Hf2 Li1 O6 Sb1 [I-42m, tetragonal], at a pressure of 2 GPa | PBEsol | volume 12.5 Å³ per atom
Al3 As2 In1 P2 [Pmm2, orthorhombic], under biaxial strain of +1.5% in the (010) plane | MACE-MPA-0 (machine-learned potential) | volume 23.8 Å³ per atom